{"formula": "ZnCN2", "sg": "No. 166", "xc": "HSE06 hybrid DFT", "calculated lowest direct bandgap [eV]": 4.76}
{"formula": "MnReCl6", "sg": "No. 146", "xc": "r2SCAN+U", "calculated lowest direct bandgap [eV]": 1.96}
{"formula": "SBr4", "sg": "I-43m", "xc": "HSE06 hybrid DFT", "calculated lowest direct bandgap [eV]": 2.55}
{"formula": "zinc-blende MgS", "xc": "HSE06 hybrid DFT", "calculated lowest direct bandgap [eV]": 4.57}
{"formula": "NaFeO2", "sg": "No. 122", "xc": "PBE+U", "calculated lowest direct bandgap [eV]": 2.99}
{"formula": "CsAgRe2O8", "sg": "No. 164", "xc": "HSE06 hybrid DFT", "calculated lowest direct bandgap [eV]": 4.84, "calculated Eg^SOC [eV]": 4.70, "mass density [g/cm³]": 4.51, "energy above the convex hull of competing phases [meV atom⁻¹]": -1}
{"formula": "Ba4FeO5", "sg": "P1", "xc": "r2SCAN+U", "calculated lowest direct bandgap [eV]": 2.61}
{"formula": "CoPSe", "sg": "No. 198", "xc": "HSE06 hybrid DFT", "calculated lowest direct bandgap [eV]": 2.06}
{"formula": "NiMnF4", "sg": "No. 113", "xc": "HSE06 hybrid DFT", "calculated lowest direct bandgap [eV]": 5.07, "mass density [g/cm³]": 4.30}
{"formula": "KLiGeF6", "sg": "No. 149", "xc": "HSEsol", "calculated lowest direct bandgap [eV]": 9.04, "mass density [g/cm³]": 3.03, "energy above the convex hull of competing phases [meV atom⁻¹]": -8}
{"formula": "Rb5AgSe3", "sg": "Cmc21", "xc": "r2SCAN meta-GGA", "calculated lowest direct bandgap [eV]": 2.22}
{"formula": "KCaMoS3", "sg": "No. 12", "xc": "r2SCAN meta-GGA", "calculated lowest direct bandgap [eV]": 1.64}
{"formula": "ZnCoW2O8", "sg": "No. 3", "xc": "r2SCAN+U", "calculated lowest direct bandgap [eV]": 2.75}
{"formula": "K2Li2GeS4", "sg": "No. 13", "xc": "HSE06 hybrid DFT", "calculated lowest direct bandgap [eV]": 4.03, "mass density [g/cm³]": 2.34}
{"formula": "Mg2SiS4", "sg": "No. 121", "xc": "r2SCAN meta-GGA", "calculated lowest direct bandgap [eV]": 4.41}
{"formula": "LiGeIrO4", "sg": "No. 74", "xc": "HSE06 hybrid DFT", "calculated lowest direct bandgap [eV]": 3.85}
{"formula": "Mn3TiO6", "sg": "No. 146", "xc": "r2SCAN+U", "calculated lowest direct bandgap [eV]": 1.24}
{"formula": "K2Be(CO3)2", "sg": "No. 15", "xc": "r2SCAN+rVV10", "calculated lowest direct bandgap [eV]": 5.53}
{"formula": "K2TiF6", "sg": "P-3m1", "xc": "PBE0", "calculated lowest direct bandgap [eV]": 8.05, "mass density [g/cm³]": 2.93, "energy above the convex hull of competing phases [meV atom⁻¹]": 10, "experimental value": "density 3.012 g/cm³ (trigonal, 288 K)"}
{"formula": "melilite-type Sr2MgSi2O7", "xc": "r2SCAN meta-GGA", "calculated lowest direct bandgap [eV]": 5.55}
{"formula": "KTlPb2S3", "sg": "No. 6", "xc": "HSE06 hybrid DFT", "calculated lowest direct bandgap [eV]": 1.12}
{"formula": "Ac4O5Te", "sg": "No. 119", "xc": "HSE06 hybrid DFT", "calculated lowest direct bandgap [eV]": 1.90}
{"formula": "C2HO2NS2", "sg": "P21/c", "xc": "r2SCAN+D4", "calculated lowest direct bandgap [eV]": 3.36}
{"formula": "ReGaSi", "sg": "I4mm", "xc": "HSE06 hybrid DFT", "calculated lowest direct bandgap [eV]": 1.13}
{"formula": "cubic Li3Bi", "sg": "No. 225", "xc": "HSE06 hybrid DFT", "calculated lowest direct bandgap [eV]": 1.62}
{"formula": "pyrochlore Mn2Sb2O7", "xc": "r2SCAN meta-GGA", "calculated lowest direct bandgap [eV]": 0.59}
{"formula": "Tl2ZnSe4", "sg": "No. 82", "xc": "HSE06 hybrid DFT", "calculated lowest direct bandgap [eV]": 1.02}
{"formula": "Na3MgH5", "sg": "P4/mbm", "xc": "r2SCAN meta-GGA", "calculated lowest direct bandgap [eV]": 4.19}
{"formula": "KBaNbO4", "sg": "No. 12", "xc": "HSE06 hybrid DFT", "calculated lowest direct bandgap [eV]": 5.80}
{"formula": "Pb2LuSbO6", "sg": "No. 146", "xc": "HSE06 hybrid DFT", "calculated lowest direct bandgap [eV]": 4.10}
{"formula": "CsRbSi2", "sg": "C2/c", "xc": "HSE06 hybrid DFT", "calculated lowest direct bandgap [eV]": 2.00}
{"formula": "La2MnSiN4", "sg": "No. 17", "xc": "r2SCAN meta-GGA", "calculated lowest direct bandgap [eV]": 1.29}